Simulation summary

PBE0-D3(BJ)//ωB97X-D3(BJ) gives AlH(CH3)2 + SiH2Cl2 → AlH(CH3)Cl + SiH2ClCH3 (gas-phase ligand exchange) (remark: not checked against measurements) a ΔrH(298 K) of -82.2 kJ mol⁻¹.

r2SCAN-D4//PBE0-D3(BJ) gives the gas-phase reaction CH3CCC(CH3)O → CH3CCCO + CH3 a ΔrH(298 K) of 303.3 kJ mol⁻¹.

r2SCAN-D4//PBE0-D3(BJ) predicts that the gas-phase reaction BH2(NHMe) → BH3 + HN=CH2 (remark: not checked against measurements) has a ΔH_rxn at 298 K of 277.8 kJ mol⁻¹.

RPBE//PBE0-D3(BJ) gives the gas-phase reaction Al(CH3)BrCl → AlCl + CH3Br (remark: not checked against measurements) a ΔrH(298 K) of 250.8 kJ mol⁻¹.

PBE0-D3(BJ)//ωB97X-D3(BJ) gives the gas-phase silylation Rh(acac)3 + SiH4 → Rh(SiH3)(acac)2 + Hacac (Hacac: acetylacetone (enol), acac: acetylacetonate) (remark: not checked against measurements) a ΔrH(298 K) of -14.4 kJ mol⁻¹.

ωB97M-V//PBE0-D3(BJ) gives the gas-phase reaction ZrCp(NMe2)3 + NH3 → Zr(NH2)(NMe2)3 + CpH (remark: not checked against measurements) a ΔH_rxn at 298 K of 96.3 kJ mol⁻¹, a ΔG (298 K, 1 bar) of 79 kJ mol⁻¹, a ΔG (500 K, 1 bar) of 68 kJ mol⁻¹ and a ΔG (700 K, 1 bar) of 57 kJ mol⁻¹.

CCSD(T)//PBE0-D3(BJ) gives the gas-phase reaction SiHMe(OEt)2 + HF → SiMeF(OEt)2 + H2 a ΔH_rxn at 298 K of -153.8 kJ mol⁻¹.

r2SCAN-D4//ωB97X-D3(BJ) gives the gas-phase formation of Ti(SiH3)Cl3 and HCl from TiCl4 and SiH4 by silylation (remark: not checked against measurements) a ΔrH(298 K) of 171.8 kJ mol⁻¹.

ωB97M-V//PBE0-D3(BJ) gives the gas-phase reaction S(OiPr)2 → SH(OiPr) + Me2CO (remark: not checked against measurements) a ΔH_rxn at 298 K of 5.5 kJ mol⁻¹, a ΔG (298 K, 1 bar) of -54 kJ mol⁻¹, a ΔG (500 K, 1 bar) of -95 kJ mol⁻¹ and a ΔG (700 K, 1 bar) of -136 kJ mol⁻¹.

ωB97M-V//PBE0-D3(BJ) gives the gas-phase reaction Co(acac)2 → Co(acac)(CH3) + CH3C(O)CHCO (acac: acetylacetonate) (remark: not checked against measurements) a ΔrH(298 K) of 302.0 kJ mol⁻¹.

r2SCAN-D4//ωB97X-D3(BJ) predicts that the gas-phase ligand exchange ZrF4 + BH3 → ZrHF3 + BH2F (remark: not checked against measurements) has a ΔrH(298 K) of 75.6 kJ mol⁻¹.

PBE0-D3(BJ) gives the gas-phase reaction Pt(MeCp)(CH3)3 → Pt(CH3)2 + cyclo[C(CH3)CHCH(CH3)CHCH] (remark: not checked against measurements) a ΔrH(298 K) of 142.6 kJ mol⁻¹ and a ΔrS at 298 K, 1 bar of 184 J/(mol K).